r2SCAN+rVV10 run on C5H5BF4KNO in #57 finished: vibrational free energy (50 K) = 165 meV/atom, vibrational free energy (100 K) = 163 meV/atom, vibrational free energy (200 K) = 154 meV/atom, vibrational free energy (298 K) = 141 meV/atom, vibrational free energy (600 K) = 75 meV/atom, vibrational free energy (1000 K) = -54 meV/atom
r2SCAN+rVV10 run on As2 Hg1 K4 in #166 finished: vibrational free energy (50 K) = 17 meV/atom, vibrational free energy (100 K) = 9 meV/atom, vibrational free energy (200 K) = -22 meV/atom, vibrational free energy (298 K) = -64 meV/atom, vibrational free energy (600 K) = -240 meV/atom, vibrational free energy (1000 K) = -532 meV/atom
r2SCAN+rVV10 run on Ag1 In1 Mg2 Se4 in #121 finished: vibrational free energy (50 K) = 28 meV/atom, vibrational free energy (100 K) = 22 meV/atom, vibrational free energy (200 K) = -1 meV/atom, vibrational free energy (298 K) = -36 meV/atom, vibrational free energy (600 K) = -184 meV/atom, vibrational free energy (1000 K) = -441 meV/atom
r2SCAN+U run on Cs2KMnF6 in I4/mmm finished: vibrational free energy (50 K) = 36 meV/atom, vibrational free energy (100 K) = 32 meV/atom, vibrational free energy (200 K) = 12 meV/atom, vibrational free energy (298 K) = -19 meV/atom, vibrational free energy (600 K) = -152 meV/atom, vibrational free energy (1000 K) = -388 meV/atom
r2SCAN run on Co1 Ge1 Mn1 Rh1 in #216 finished: vibrational free energy (50 K) = 35 meV/atom, vibrational free energy (100 K) = 33 meV/atom, vibrational free energy (200 K) = 18 meV/atom, vibrational free energy (298 K) = -7 meV/atom, vibrational free energy (600 K) = -127 meV/atom, vibrational free energy (1000 K) = -346 meV/atom
r2SCAN+U run on Ca5 Cl1 Cr3 O12 in #173 finished: vibrational free energy (50 K) = 64 meV/atom, vibrational free energy (100 K) = 62 meV/atom, vibrational free energy (200 K) = 51 meV/atom, vibrational free energy (298 K) = 32 meV/atom, vibrational free energy (600 K) = -62 meV/atom, vibrational free energy (1000 K) = -242 meV/atom
r2SCAN run on F9 Ir2 Pd1 in #150 finished: vibrational free energy (50 K) = 52 meV/atom, vibrational free energy (100 K) = 49 meV/atom, vibrational free energy (200 K) = 36 meV/atom, vibrational free energy (298 K) = 13 meV/atom, vibrational free energy (600 K) = -94 meV/atom, vibrational free energy (1000 K) = -293 meV/atom
r2SCAN+U run on Cr2 In1 Mn1 O6 in #1 finished: vibrational free energy (50 K) = 71 meV/atom, vibrational free energy (100 K) = 70 meV/atom, vibrational free energy (200 K) = 64 meV/atom, vibrational free energy (298 K) = 50 meV/atom, vibrational free energy (600 K) = -26 meV/atom, vibrational free energy (1000 K) = -182 meV/atom
r2SCAN+rVV10 run on tetragonal CsAgCl2 finished: vibrational free energy (50 K) = 16 meV/atom, vibrational free energy (100 K) = 7 meV/atom, vibrational free energy (200 K) = -27 meV/atom, vibrational free energy (298 K) = -72 meV/atom, vibrational free energy (600 K) = -254 meV/atom, vibrational free energy (1000 K) = -556 meV/atom
r2SCAN run on Ba1 N1 Nb1 O2 in #99 finished: vibrational free energy (50 K) = 59 meV/atom, vibrational free energy (100 K) = 57 meV/atom, vibrational free energy (200 K) = 46 meV/atom, vibrational free energy (298 K) = 26 meV/atom, vibrational free energy (600 K) = -72 meV/atom, vibrational free energy (1000 K) = -258 meV/atom
r2SCAN run on O7 Si2 Sr1 Zr1 in #5 finished: vibrational free energy (50 K) = 84 meV/atom, vibrational free energy (100 K) = 82 meV/atom, vibrational free energy (200 K) = 75 meV/atom, vibrational free energy (298 K) = 61 meV/atom, vibrational free energy (600 K) = -15 meV/atom, vibrational free energy (1000 K) = -169 meV/atom
r2SCAN+rVV10 run on mixed-valence perovskite CsAuCl3 finished: vibrational free energy (50 K) = 21 meV/atom, vibrational free energy (100 K) = 13 meV/atom, vibrational free energy (200 K) = -17 meV/atom, vibrational free energy (298 K) = -58 meV/atom, vibrational free energy (600 K) = -228 meV/atom, vibrational free energy (1000 K) = -514 meV/atom
r2SCAN+U run on Hf1 Mn1 O6 Sr2 in #12 finished: vibrational free energy (50 K) = 60 meV/atom, vibrational free energy (100 K) = 59 meV/atom, vibrational free energy (200 K) = 48 meV/atom, vibrational free energy (298 K) = 29 meV/atom, vibrational free energy (600 K) = -65 meV/atom, vibrational free energy (1000 K) = -246 meV/atom
r2SCAN+U run on Ni(VO)2(PO4)2·4H2O in #87 finished: vibrational free energy (50 K) = 156 meV/atom, vibrational free energy (100 K) = 155 meV/atom, vibrational free energy (200 K) = 149 meV/atom, vibrational free energy (298 K) = 138 meV/atom, vibrational free energy (600 K) = 77 meV/atom, vibrational free energy (1000 K) = -49 meV/atom
r2SCAN run on Ru1 Zn3 in #139 finished: vibrational free energy (50 K) = 30 meV/atom, vibrational free energy (100 K) = 26 meV/atom, vibrational free energy (200 K) = 8 meV/atom, vibrational free energy (298 K) = -21 meV/atom, vibrational free energy (600 K) = -155 meV/atom, vibrational free energy (1000 K) = -391 meV/atom
r2SCAN+rVV10 run on MgHgSe2 in P-4m2 finished: vibrational free energy (50 K) = 25 meV/atom, vibrational free energy (100 K) = 18 meV/atom, vibrational free energy (200 K) = -9 meV/atom, vibrational free energy (298 K) = -47 meV/atom, vibrational free energy (600 K) = -206 meV/atom, vibrational free energy (1000 K) = -477 meV/atom
r2SCAN run on Ag2 F5 in #12 finished: vibrational free energy (50 K) = 44 meV/atom, vibrational free energy (100 K) = 41 meV/atom, vibrational free energy (200 K) = 24 meV/atom, vibrational free energy (298 K) = -2 meV/atom, vibrational free energy (600 K) = -121 meV/atom, vibrational free energy (1000 K) = -337 meV/atom
r2SCAN+rVV10 run on ordered In0.25Al0.75Sb in #215 finished: vibrational free energy (50 K) = 32 meV/atom, vibrational free energy (100 K) = 27 meV/atom, vibrational free energy (200 K) = 6 meV/atom, vibrational free energy (298 K) = -25 meV/atom, vibrational free energy (600 K) = -163 meV/atom, vibrational free energy (1000 K) = -406 meV/atom
r2SCAN+rVV10 run on ordered AlSb0.5P0.5 in #115 finished: vibrational free energy (50 K) = 46 meV/atom, vibrational free energy (100 K) = 43 meV/atom, vibrational free energy (200 K) = 29 meV/atom, vibrational free energy (298 K) = 6 meV/atom, vibrational free energy (600 K) = -104 meV/atom, vibrational free energy (1000 K) = -309 meV/atom
r2SCAN+U run on BiCoTeO6 in P-31c finished: vibrational free energy (50 K) = 72 meV/atom, vibrational free energy (100 K) = 70 meV/atom, vibrational free energy (200 K) = 61 meV/atom, vibrational free energy (298 K) = 45 meV/atom, vibrational free energy (600 K) = -37 meV/atom, vibrational free energy (1000 K) = -202 meV/atom
r2SCAN run on CaC2-III in C2/m finished: vibrational free energy (50 K) = 78 meV/atom, vibrational free energy (100 K) = 76 meV/atom, vibrational free energy (200 K) = 65 meV/atom, vibrational free energy (298 K) = 46 meV/atom, vibrational free energy (600 K) = -50 meV/atom, vibrational free energy (1000 K) = -231 meV/atom
r2SCAN run on Cr3 In1 S8 Zn2 in #166 finished: vibrational free energy (50 K) = 43 meV/atom, vibrational free energy (100 K) = 41 meV/atom, vibrational free energy (200 K) = 28 meV/atom, vibrational free energy (298 K) = 6 meV/atom, vibrational free energy (600 K) = -103 meV/atom, vibrational free energy (1000 K) = -306 meV/atom
r2SCAN run on YGaSi in Imma finished: vibrational free energy (50 K) = 36 meV/atom, vibrational free energy (100 K) = 33 meV/atom, vibrational free energy (200 K) = 16 meV/atom, vibrational free energy (298 K) = -11 meV/atom, vibrational free energy (600 K) = -137 meV/atom, vibrational free energy (1000 K) = -362 meV/atom
r2SCAN run on Ag2 In1 Sm1 in #225 finished: vibrational free energy (50 K) = 15 meV/atom, vibrational free energy (100 K) = 7 meV/atom, vibrational free energy (200 K) = -25 meV/atom, vibrational free energy (298 K) = -69 meV/atom, vibrational free energy (600 K) = -249 meV/atom, vibrational free energy (1000 K) = -547 meV/atom